Computed values

With hybrid DFT (HSE06), we obtain for the Hf-O pair ($\mathrm{Hf_{In}}$–$\mathrm{O_{i}}$) in c-In$_2$O$_3$ (ground-state structure at each charge state q) (remark: not checked against measurements) a lowest principal value of the elastic dipole (positive if it expands the crystal) (charge +1, Fermi level at the valence band top) of 4.9 eV, a middle principal value of the elastic dipole (positive if it expands the crystal) (charge +1, Fermi level at the valence band top) of 6.4 eV and a highest principal value of the elastic dipole (positive if it expands the crystal) (charge +1, Fermi level at the valence band top) of 10.0 eV.